formula & case & method & remark & result \\
\hline
gaseous W(C6H6) & name: (benzene)tungsten & B2GP-PLYP-D3(BJ)//ωB97X-D3(BJ) & not checked against measurements; a ground state's spin is unsure & IP_vert 5.93 eV; adiabatic IP 5.94 eV; vertical electron affinity 0.97 eV; electron affinity (adiabatic) 1.02 eV; vertical detachment energy of the anion 0.99 eV \\
gaseous Si(NEtMe)(OMe)3 & name: (ethylmethylamino)trimethoxysilane & B2GP-PLYP-D3(BJ)//ωB97X-D3(BJ) & not checked against measurements & IP_vert 8.31 eV; adiabatic IP 7.55 eV \\
gaseous Hf(MeCp)Me & name: methyl(methylcyclopentadienyl)hafnium & ωB97M-V//ωB97X-D3(BJ) & not checked against measurements; spin-contaminated & IP_vert 6.33 eV; adiabatic IP 5.96 eV; vertical electron affinity 0.30 eV; electron affinity (adiabatic) 0.35 eV; vertical detachment energy of the anion 0.36 eV \\
gaseous Zr(NEt2)2 & name: bis(diethylamido)zirconium & B2GP-PLYP-D3(BJ)//ωB97X-D3(BJ) & not checked against measurements; a ground state's spin is unsure; not a one-electron transition, so may not be a spectrum's first strong band & IP_vert 5.39 eV \\
gaseous GeMe3(SMe) & name: (methanethiolato)trimethylgermane & PBE0-D3(BJ)//ωB97X-D3(BJ) & not checked against measurements & IP_vert 8.28 eV; adiabatic IP 8.03 eV \\
gaseous Zr(MeCp)2Me(OMe) & name: methoxo(methyl)bis(methylcyclopentadienyl)zirconium & ωB97M-V//ωB97X-D3(BJ) & not checked against measurements & IP_vert 7.93 eV; adiabatic IP 7.40 eV \\
gaseous AlCl2(OH) & name: dichloro(hydroxo)aluminium & r²SCAN-D4//ωB97X-D3(BJ) & not checked against measurements & IP_vert 11.18 eV; adiabatic IP 10.94 eV; electron affinity (adiabatic) 1.03 eV; vertical detachment energy of the anion 2.30 eV \\
gaseous GeMeI2 & name: diiodo(methyl)germanium & CCSD(T)//ωB97X-D3(BJ) & not checked against measurements & IP_vert 7.93 eV; adiabatic IP 7.17 eV; electron affinity (adiabatic) 3.11 eV \\
gaseous SiH3(NEtMe) & name: (ethylmethylamino)silane & PBE0-D3(BJ)//ωB97X-D3(BJ) & not checked against measurements & IP_vert 8.22 eV; adiabatic IP 7.81 eV \\
gaseous SiH3(NC4H8) & name: (pyrrolidino)silane & PBE0-D3(BJ)//ωB97X-D3(BJ) & not checked against measurements & IP_vert 8.22 eV; adiabatic IP 7.60 eV \\
gaseous Mo(N2) & name: (dinitrogen)molybdenum & PBE0-D3(BJ)//ωB97X-D3(BJ) & - & IP_vert 7.14 eV \\
gaseous NbCl4(NCO) & name: tetrachloro(isocyanato)niobium & r²SCAN-D4//ωB97X-D3(BJ) & not checked against measurements & IP_vert 10.39 eV; adiabatic IP 9.90 eV; vertical electron affinity 2.51 eV; electron affinity (adiabatic) 2.91 eV; vertical detachment energy of the anion 3.09 eV \\
gaseous P(CF3)3 & name: tris(trifluoromethyl)phosphine & B2GP-PLYP-D3(BJ)//ωB97X-D3(BJ) & - & IP_vert 11.57 eV \\
gaseous SbEtCl2 & name: dichloro(ethyl)antimony & ωB97M-V//ωB97X-D3(BJ) & not checked against measurements & IP_vert 9.45 eV; adiabatic IP 9.06 eV; electron affinity (adiabatic) 1.60 eV; vertical detachment energy of the anion 3.29 eV \\
gaseous SiCl2(NEt2) & name: dichloro(diethylamido)silicon & r²SCAN-D4//ωB97X-D3(BJ) & not checked against measurements & IP_vert 7.54 eV; adiabatic IP 6.60 eV; vertical electron affinity 0.93 eV; electron affinity (adiabatic) 2.06 eV; vertical detachment energy of the anion 3.01 eV \\
gaseous PH2(OSiMe3) & name: (trimethylsiloxy)phosphine & CCSD(T)//ωB97X-D3(BJ) & not checked against measurements & IP_vert 9.49 eV; adiabatic IP 8.39 eV \\
gaseous HfCpF & name: (cyclopentadienyl)fluorohafnium & B2GP-PLYP-D3(BJ)//ωB97X-D3(BJ) & not checked against measurements; not a one-electron transition, so may not be a spectrum's first strong band & IP_vert 6.93 eV \\
gaseous GeMe3Et & name: ethyltrimethylgermane & B2GP-PLYP-D3(BJ)//ωB97X-D3(BJ) & not checked against measurements & IP_vert 9.59 eV; adiabatic IP 8.50 eV \\
gaseous WOF & name: fluorooxotungsten & r²SCAN-D4//ωB97X-D3(BJ) & not checked against measurements & IP_vert 9.55 eV; adiabatic IP 8.74 eV; vertical electron affinity 1.45 eV \\
gaseous GeCl3(dmae) & name: trichloro(2-dimethylaminoethoxy)germane & PBE0-D3(BJ)//ωB97X-D3(BJ) & not checked against measurements & IP_vert 9.82 eV; AIE (cation rearranges) 7.62 eV; adiabatic electron affinity including structural rearrangement of the anion 1.56 eV; vertical detachment energy (VDE) of the structurally rearranged anion 3.00 eV \\
gaseous Zn(NCO) & name: (isocyanato)zinc & B2GP-PLYP-D3(BJ)//ωB97X-D3(BJ) & not checked against measurements & IP_vert 9.18 eV; adiabatic IP 8.91 eV; vertical electron affinity 1.92 eV; electron affinity (adiabatic) 2.21 eV; vertical detachment energy of the anion 2.72 eV \\
gaseous PF4 & name: phosphorus tetrafluoride & B2GP-PLYP-D3(BJ)//ωB97X-D3(BJ) & not checked against measurements & IP_vert 10.72 eV; adiabatic IP 7.54 eV; vertical electron affinity 1.55 eV; electron affinity (adiabatic) 2.98 eV; vertical detachment energy of the anion 4.32 eV \\
gaseous 1,3-C4F6 & name: hexafluoro-1,3-butadiene & PBE0-D3(BJ)//ωB97X-D3(BJ) & - & IP_vert 9.78 eV; adiabatic IP 8.78 eV \\
gaseous TiClBr3 & name: tribromochlorotitanium & PBE0-D3(BJ)//ωB97X-D3(BJ) & - & IP_vert 10.41 eV \\